First-principles data

[DFT (r2SCAN)] Si at the Σ5 (001) twist grain boundary in bcc Mo, one solute atom per 0.99 nm² (remark: only its sign was checked against measurements): Rice-Wang embrittlement energy per solute atom, signed negative for embrittlers and positive for cohesion enhancers, solute not redistributed after cleavage = -0.35 eV, areal change in separation energy caused by the solute, with no solute rearrangement to other sites on the fracture surface = -0.06 J/m2
[r2SCAN+rVV10] bare (110) face of NiAl, reaction HfCl4 → HfCl3* + Cl* at a full inhibitor layer of aniline (bound by aniline → C6H6N* + ½ H2; 4.3 per nm²), less one molecule per cell,, A = 0.92 nm² per cell (remark: not checked against measurements; the top may be a constrained point on the way into the layer): energy of the transition state with respect to the separated reactants = -0.09 eV, E_TS(inhibited) − E_TS(uninhibited), each at its best site = 1.09 eV
[r2SCAN+rVV10] amorphous Si3N4 surface with 4.3 NH2 nm⁻² and 4.3 NH nm⁻², MoCl5 adsorbed on a full inhibitor layer of 2,2,6,6-tetramethyl-3,5-heptanedione (enol) (bound by Hthd + NH2* → C11H19O2* + NH3; 1.7 per nm²), A = 1.16 nm² per cell (remark: not checked against measurements; its electronic state is in doubt; one patch of a glass that a learned potential made; the slab has a lower form): energy change on adsorption of the intact molecule (negative if bound) = -0.77 eV
[HSE06 on r2SCAN geometries] a-InGaZnO4 (cooling rate 270 K/ps), O atom (bonded to 2 Ga; 3.09 Å from the defect) at an O vacancy (charge +2; the missing O was bonded to 2 In and 1 Zn; nearest metals Zn at 2.0 Å, In at 2.0 Å, In at 2.6 Å, Ga at 3.1 Å and Ga at 3.2 Å) (remark: such values missed their lab check; a learned potential made the glass): C_Q(¹⁷O) = 5.12 MHz
[r2SCAN-D4//ωB97X-D3(BJ)] gas-phase electron-impact dissociative ionization Co(O2CH) + e⁻ → O2CH⁺ (rearranged) + Co + 2e⁻ (remark: not checked against measurements): 0 K thermochemical threshold energy = 11.47 eV
[optB88-vdW//rev-vdW-DF2] elementary step CCHCHCHCCH2CH2CO* + * → CCHCHCHCCHCH2CO* + H* on Rh(111) (remark: the same calculation in rev-vdW-DF2 missed its lab check): activation energy (E_a) relative to the adsorbed reactant state = 0.79 eV
[CCSD(T)//ωB97X-D3(BJ)] gas-phase dissociative ionization e⁻ + MnMe(CO) → MnMe⁺ + CO + 2 e⁻ (remark: not checked against measurements; spin-contaminated; a structure keeps a stray imaginary mode): 0 K thermochemical threshold energy = 7.19 eV
[r2SCAN with a full core hole] amorphous In-Ga-Zn oxide (In:Ga:Zn = 1:3:2), O atom (neighbours Ga at 1.84 Å (which has 4 O), Ga at 1.86 Å (5 O), Zn at 1.91 Å (5 O)), defect-free, quenched sample 3, 1 eV broadening, energy scale calibrated to ZnO's measured peak (remark: such values missed their lab check; a learned potential made the glass): E_onset (O K-edge, σ = 0.25 Mb) = 532.21 eV, O K-edge absorption centroid position in the 528–548 eV window = 539.01 eV, O K-edge XAS peak position (1st of 3 peaks) = 535.1 eV, O K-edge NEXAFS peak energy (2nd peak out of 3) = 539.8 eV, oxygen K-edge NEXAFS peak position (3rd peak out of 3) = 546.0 eV
[r2SCAN-D4//ωB97X-D3(BJ)] gas-phase dissociative electron attachment e⁻ + SH(NEt2) → S(NEt2) + H⁻ (remark: not checked against measurements): 0 K thermochemical threshold energy = 2.07 eV
[scalar-relativistic r2SCAN] an isolated pair of neutral P and Cd atoms, lowest electronic state found: highest occupied one-electron energy level at an internuclear separation of 0.25 Å = -7.66 eV, highest occupied one-electron energy level at an internuclear separation of 0.3 Å = -7.30 eV, highest occupied one-electron energy level at an internuclear separation of 0.35 Å = -5.61 eV, highest occupied one-electron energy level at an internuclear separation of 0.4 Å = -2.08 eV, highest occupied one-electron energy level at an internuclear separation of 0.45 Å = -1.77 eV, highest occupied one-electron energy level at an internuclear separation of 0.5 Å = -1.88 eV
[scalar-relativistic r2SCAN] isolated neutral Rb–Re atom pair, lowest state identified, negative values mean the rhenium end is negative: net electric dipole at a pair distance of 2.4 Å = -6.60 D, net electric dipole at a pair distance of 2.6 Å = -6.96 D, net electric dipole at a pair distance of 2.8 Å = -7.34 D, net electric dipole at a pair distance of 3 Å = -7.77 D
[hybrid DFT (HSE06)] α-Al2O3 in R-3c, rhombohedral, substitutional C on the O site (C(O)), q = 0, S = 1, approximate C2 symmetry: total aluminum spin population = 0.20 electrons, total carbon spin population = 1.43 electrons, total oxygen spin population = 0.36 electrons
[r2SCAN+rVV10] SOCl2 adsorbed on bare cubic TaN(100), distorted, coverage 0.65 per nm², reacted: split into SO (on Ta) and 2 × Cl (on Ta), 2 S-Cl bonds opened (remark: distant slab atoms move, so it may depend on the cell's size; the thin slab distorts; the surface is metastable, as it has a lower form): shortest bond length between an S atom of the adsorbate and an Ta atom of the surface = 2.44 angstrom, shortest bond length between an Cl atom of the adsorbate and an Ta atom of the surface = 2.38 angstrom, shortest bond length between an O atom of the adsorbate and an Ta atom of the surface = 1.96 angstrom
[ωB97M-V//PBE0-D3(BJ)] gas-phase reaction In(acac)3 → In(acac)2 + acac, acac: acetylacetonato (remark: not checked against measurements): bond dissociation enthalpy at 298 K = 373.8 kJ/mol, free energy change ΔG for the reaction at 298 K, 1 bar = 305 kJ/mol, free energy change ΔG for the reaction at 500 K, 1 bar = 257 kJ/mol, free energy change ΔG for the reaction at 700 K, 1 bar = 210 kJ/mol
[hybrid DFT (HSE06)] diamond cubic Si in Fd-3m, cubic, substitutional Te atom (Te(Si)), lowest-energy structure taken separately for each charge: relaxation volume in charge state 0 = 10.5 Å3, slope of the defect formation energy versus biaxial strain in the (001) plane (tensile positive) for charge state 0 = -80 meV/%, strain coefficient of the formation energy for uniaxial stress along [110], tension positive, charge state q = 0 = -38 meV/%
[RPBE//r2SCAN+rVV10] bare Cu(100), etch step SF6(g) → 2 F (each on 2 Cu) + SF4 (on 1 Cu), where the SF4 is held only through its F, with no bond from its S to the surface (SF6 breaking its S-F bond), 1.01 nm² cell (remark: not checked against measurements; a structure isn't fully relaxed): activation barrier relative to the adsorbed state = 0.38 eV, E_TS − E_separated reactants = 0.57 eV, energy barrier for the back reaction = 2.27 eV, maximum energy climb along the reaction path, from any state to a later one = 0.57 eV
[HSE06 on r2SCAN geometries] amorphous indium-zinc oxide (1:1 In:Zn), Zn atom (bonded to 4 O; 2.74 Å from the defect) at an O vacancy (charge 0; the missing O was bonded to 1 In and 3 Zn; nearest metals Zn at 1.5 Å, Zn at 1.7 Å, Zn at 1.7 Å, Zn at 2.7 Å and In at 3.0 Å) (remark: such values missed their lab check; a learned potential made the glass; it may ionize in a larger cell; includes a lasting rearrangement of the glass; the sign means little, as η is near 1): ⁶⁷Zn quadrupolar coupling constant C_Q = -19.3 MHz
[HSE06 ΔSCF on r2SCAN+rVV10 geometries] α-cristobalite SiO2(101) with 4.9 single silanols per nm², C atom (in C3H8ClOSi; bonded to 2 H, C and Si) of the adsorbed product of the step O-Si(nPr)Cl2* + H2O → O-Si(nPr)Cl(OH)* + HCl (earlier: Si(nPr)Cl3 binds at O-H and loses Cl as HCl), coverage 0.61 per nm² (remark: not checked against measurements; the product may have lower forms): core-level C 1s binding-energy shift (relative to C bonded to 2 H, C and Si in gaseous Si(nPr)Cl3) = -0.67 eV
[HSE06 ΔSCF on r2SCAN geometries] amorphous Ga-Zn oxide (Ga:Zn = 1:1), Ga atom (neighbours O at 1.80, 1.83, 1.85 and 1.86 Å; nearest metal Zn at 2.89 Å), defect-free, quenched sample 1 (remark: not checked against measurements; a learned potential made the glass): Ga 2p XPS binding energy shift vs. the mean over Ga atoms in the defect-free film = -0.40 eV
[DFT (r2SCAN)] V_Ga decorated with H near the a-Al2O3/a-InGa3Zn2O8 interface, d_int = 2.2 Å (in a-InGa3Zn2O8, from interface #1) (remark: one site in one model; includes a wider rearrangement of the stack; the defect moves or rebonds away from this site; not checked against measurements): binding energy E_b referenced to an isolated H atom, positive for a bound state, with the defect charge unchanged at -1 = 3.96 eV
[transition-state theory on optB88-vdW//r2SCAN+rVV10] bare (100) face of TiN, reaction Mo(PhEt)2 → C16H19Mo* + H* (by C-H scission, on the surface's metal atoms; Mo(PhEt)2 = bis(ethylbenzene)molybdenum) at a full inhibitor layer of butanal (bound by butanal → C4H7O* + ½ H2; 5.6 per nm²), less one molecule per cell,, 1.78 nm² surface unit cell, gas-phase pressure of 10 Pa (remark: not checked against measurements; from a constrained structure, not a true saddle; the final products' energy is unknown; with estimated vibrations): log10 of the net rate per site in s⁻¹ at 150 °C, for this reaction in the absence of competing ones = -17.1, log10 of the net rate per site in s⁻¹ at 250 °C, for this reaction in the absence of competing ones = -14.2, log10 of the net rate per site in s⁻¹ at 350 °C, for this reaction in the absence of competing ones = -12.2
[PBE0-D3(BJ)/SMD//B3LYP-D4 with no outer waters] reaction [Zn(H2O)6]²⁺ + C5H7O2⁻ ⇌ [Zn(C5H7O2)(H2O)4]⁺ + 2 H2O in aqueous solution, ligand, in any protonation state: acetylacetonate (remark: the same calculation in ωB97M-V/SMD missed its lab check; the method's mean absolute error on like measurements is 8.8 log units): log10 of the complex formation constant at 25 °C = 13.8
[r2SCAN+rVV10] Ru(0001) (clean surface), O atom (in C4O4W; bonded to C, and to Ru of the surface; one of 2 alike) of the adsorbed product of the step W(CO)5* → W(CO)4* + CO* (earlier: W(CO)6 dissociates at its bond to CO), adsorbed at an areal density of 0.99/nm² (remark: the product may have lower forms): O–C bond length = 1.23 angstrom, O(adsorbate)-Ru(surface) bond distance = 2.20 angstrom, height along the surface normal, measured from the adsorbate-free slab's topmost heavy atom = 2.2 angstrom
[ωB97X-D3(BJ)] gaseous BCl2(OEt), name: dichloro(ethoxy)borane: q_Hirshfeld(B) = 0.21 e, lowest net atomic charge on Cl from Hirshfeld population analysis = -0.09 e, maximum Hirshfeld atomic charge q_max(Cl) = -0.08 e, Hirshfeld group charge q(OEt) = -0.05 e
[hybrid DFT (HSE06)] oxygen vacancy (V_O) close to the interface of arsenic-terminated In0.5Ga0.5As(001) with Al2O3, 1.0 Å into the amorphous Al2O3 from interface 1, the upper As-terminated (001) face of In0.5Ga0.5As against Al2O3, total charge 0, reaction: the O vacancy + H2 → 2 H on its cations (remark: one path at one site in one model; the products have a lower arrangement; not checked against measurements): barrier height for the reverse reaction = 1.32 eV, total-energy change from initial to final state = -0.69 eV
[binary-encounter-Bethe (BEB) theory on Hartree-Fock orbitals with an ωB97M-V threshold] gaseous InMeBr, name: bromo(methyl)indium (remark: not checked against measurements): total electron-impact ionization cross section at the peak = 11.4 Å², energy of the electron-impact ionisation cross-section maximum = 66 eV
[B2GP-PLYP-D3(BJ)//ωB97X-D3(BJ)] gaseous ZrF3, name: zirconium trifluoride: first vertical ionization energy = 8.19 eV
[PBE0-D3(BJ)//ωB97X-D3(BJ)] the gas-phase abstraction Ir(MeCp)(chd) + CH3 → Ir(cyclo[CH2CHCHCHCHCH])(MeCp) + CH4, chd: 1,3-cyclohexadiene (remark: the same calculation in ωB97M-V missed its lab check on activation energies): enthalpy barrier at 298 K with respect to the free reactants on the doublet potential energy surface = 19.5 kJ/mol
[r2SCAN+rVV10] wurtzite ZnO with 8.33% Be on the cation sublattice, (0001) film, in-plane biaxial strain 0%, a single quasi-random Zn44Be4O48 configuration (remark: not checked against measurements): c-axis longitudinal acoustic velocity with piezoelectric stiffening = 6.69 km s⁻¹
[DFT (r2SCAN)] amorphous mixed oxide of indium, gallium and zinc in the atomic proportions 1:2:1, Zn atom (bonded to 3 O; to 4 O without the defect; 2.08 Å from the defect) at an O vacancy holding one H (charge +1; as H on metal; the missing O was bonded to 1 Ga and 3 Zn; nearest metals Zn at 1.7 Å, Zn at 1.9 Å, Zn at 2.1 Å, Ga at 2.7 Å and In at 3.5 Å) (remark: not checked against measurements; a learned potential made the glass; without the cell's charged background, about 0.2 eV higher per unit of positive charge; with the core hole its sign may differ): initial-state zinc 1s core-electron binding energy minus its mean value in the film without defects = 0.95 eV, Zn 1s BE shift (initial state only, same atom, defective minus pristine) = 0.97 eV
[rev-vdW-DF2] breakdown of CH3CH already adsorbed on tungsten (110) into CH3* and CH*: C–C separation in the transition state of the bond undergoing scission = 2.05 angstrom, imaginary frequency of the transition state (magnitude, rigid slab) = 525 cm^-1, net atomic Bader charges summed over the adsorbate in the transition state = -0.97 e, zero-point vibrational energy correction to the forward reaction barrier = -0.07 eV
[RPBE//rev-vdW-DF2] elementary step CH3CH2CH3* + * → CH3CH2CH2* + H* on Ir(111) (remark: the reactant is unbound in this method, so this means little): activation energy (E_a) relative to the adsorbed reactant state = 0.88 eV